Calculated properties

compound; space group; system; theory; remark; heat of solution ΔH_sol at the solubility limit [eV]; volume difference relative to the pure host [Å³ per solute atom]
Ta₄C₃N; Pm3̄m; Al in dilute solid solution; r2SCAN meta-GGA; it replaces Ta; 1.36; -2.9
TiCoAs; Pnma; S in dilute solid solution; r2SCAN meta-GGA; it replaces As; 0.83; -4.5
Zr3GaC2; P63/mmc; dilute Sb solute; r2SCAN meta-GGA; it replaces Ga; -0.67; 3.0
Ni2B; I4/mcm; dilute P solute; r2SCAN meta-GGA; it replaces B; 0.84; 6.6